- Ge2TeSe (Pm): PBE0@PBE calculated band gap 1.1 eV
- dihafnium sulfide(10-10) (P6_3/mmc), film 11.7 angstroms in thickness: GGA-PBE average nearest-neighbor distance 2.591 Å, slab thickness d between the centres of the outermost atoms 10.53 Å, minimum distance between any two atoms 2.529 Å
- LiSbTe2(10-10) (P-3m1), film 14.8 angstroms in thickness: HSE calculated smallest direct gap 1.326 eV
- cubic argentous oxide(111) (Pn-3m), film 5.4 angstroms in thickness: GGA-PBEsol electron affinity 4.7 eV
- BaSrZrRuO6 (Cm): GGA-PBE mass per unit volume 6.163 g/cc, average nearest-neighbor distance 2.172 Å, a-axis length 10.80 Å, lattice parameter b 3.275 Å, cell length c 7.822 Å, β angle of the conventional unit cell 90.46 °
- W2MoSi6 (C2/m): GGA-PBEsol (remark: doubtful) near-Fermi-level density of states (DOS, window half-width ≈ 0.2 eV) 0.089 states/eV per atom
- thallium arsenic selenide (R3m), neutral arsenic interstitial, supercell size: 28 atoms, reference: pure elements: GGA-PBE E_f 1.2 eV
- Al4PAs2Sb (P-42m): HSE06@PBE calculated largest eigenvalue gap in the neighborhood of the Fermi level 1.271 eV, calculated HOMO-LUMO energy gap ΔEHL 1.271 eV
- LiMg2Pt (R-3m), Pd substituting for Pt, under +2% of biaxial strain in the (111) plane, 12.5% Pd: GGA-PBE near-Fermi-level density of states (DOS, window half-width ≈ 0.4 eV) 0.360 states/eV per atom
- AgAs2(001) (Pnnm), film 9.1 angstroms in thickness: GGA-PBEsol WF 4.3 eV
- chalcopyrite copper gallium selenide(110), film 6.0 angstroms in thickness: PBE+U ionization potential 5.8 eV
- Mg4TeSSe2 (P2/m): GGA-PBEsol conduction-band effective mass 0.26 m0